Task: estimate the DFT-LDA result for SnTiBa2O6 (Fm-3m).
Answer: E_form -3.05 eV per atom

Q: What does MACE-MPA-0 (machine-learned potential) give for NiLa2N2 (I4/mmm)?
A: The E_form is -1.12 eV per atom.

Task: estimate the DFT (r2SCAN) result for InGa3Sb2As2 (Pm).
Answer: E_form -0.28 eV per atom

Q: What does DFT (PBEsol) give for YTiB4 (Immm)?
A: The E_form is -0.75 eV per atom.